First-principles data

Formula & Space group & Method & Remark & Longitudinal sound speed in the polycrystalline material [km s⁻¹] & Isotropic aggregate V$_{S}$ [km s⁻¹] & Debye temperature from elastic constants [K] \\
\hline
CrZrCN & R3m, No. 160 & PBEsol & not the ground state & 8.127 & 4.851 & 732.6 \\
Co$_{4}$Ni$_{8}$Cu & C2/m, No. 12 & PBEsol & - & 6.335 & 3.446 & 523.4 \\
Cs$_{2}$NaTiBr$_{6}$ & Fm-3m, No. 225 & PET-OMat-S (machine-learned potential) & - & 2.575 & 1.423 & 144.7 \\
Co$_{5}$Pt$_{2}$ & C2/m, No. 12 & PBEsol & - & 5.342 & 2.788 & 406.7 \\
Sr$_{4}$Cu$_{4}$Bi$_{3}$Sb & Imm2, No. 44 & PBEsol & - & 3.576 & 2.114 & 234.4 \\
Al$_{5}$GaP$_{5}$As & P1, No. 1 & PET-OMAD-S (machine-learned potential) & - & 6.818 & 3.793 & 457.4 \\
In$_{6}$Al$_{2}$PtO$_{8}$ & Fm-3m, No. 225 & r²SCAN & - & 5.683 & 2.965 & 405.1 \\
Al4SnSiTe2 & I-4 & PBEsol & - & 4.752 & 2.620 & 286.1 \\
V2WFe & Fm-3m & MACE-MPA-0 (machine-learned potential) & - & 6.005 & 2.843 & 401.0 \\
Ti$_{2}$Co$_{3}$Al & Cmmm, No. 65 & PBEsol & - & 6.667 & 3.582 & 516.1 \\
HgAlGaTe$_{2}$Se$_{2}$ & P1, No. 1 & PBEsol & - & 3.092 & 1.747 & 189.3 \\
Ga$_{4}$P$_{2}$SbAs & Pm, No. 6 & BEEF-vdW & - & 4.887 & 2.897 & 331.3 \\
Fr$_{3}$CsCuBr$_{3}$ & Amm2, No. 38 & PBEsol & - & 1.920 & 1.023 & 93.40 \\
CoCu$_{5}$ & Pm, No. 6 & r²SCAN & - & 5.081 & 2.434 & 361.9 \\
NbCr & Pm-3m, No. 221 & MACE-MPA-0 (machine-learned potential) & - & 6.183 & 2.461 & 335.9 \\
Cd5PbS6 & C2/m & PBEsol & - & 4.366 & 2.297 & 279.1 \\
La$_{2}$Ni$_{4}$Sb$_{2}$CN & C2/m, No. 12 & PBEsol & - & 4.818 & 2.429 & 321.0 \\
Hf$_{4}$Fe$_{2}$PdPtSb$_{4}$ & I-4, No. 82 & PBEsol & - & 4.637 & 2.511 & 310.2 \\
W2MoVO8 & Cmmm & PBEsol & doubtful & 7.211 & 3.880 & 586.1 \\
HfCrRuAl & F-43m & MACE-MPA-0 (machine-learned potential) & - & 5.489 & 3.141 & 416.8 \\
Nb4Co4Si3Ge & P-43m & PBEsol & - & 7.010 & 3.934 & 534.0 \\
TiZrCoSi$_{2}$ & F222, No. 22 & PBEsol & doubtful: it relaxed to a cell whose proportions differ from the given one's by over 8% & 6.343 & 3.049 & 414.2 \\
UBi & Fm-3m & r²SCAN & doubtful & 2.879 & 1.612 & 164.0 \\
Na2LiRhH6 & Fm-3m & PBEsol & - & 5.536 & 3.434 & 536.1 \\